Simulation summary

When tetragonal Nb₂Co₃Al₃ in #99 is calculated with HSE06 (remark: doubtful: it includes the strain energy of another functional's geometry), the heat of formation is -0.1 eV/atom.
We ran PET-OMAD-S (machine-learned potential) on CaZrN2 in R-3m and found that its GH is 127.6 GPa, its Young's modulus (Voigt–Reuss–Hill average) is 303.8 GPa, its elastic constant C11 is 351.4 GPa, its elastic constant C12 is 80.90 GPa, its elastic constant C13 is 68.27 GPa and its elastic constant C33 is 336.4 GPa.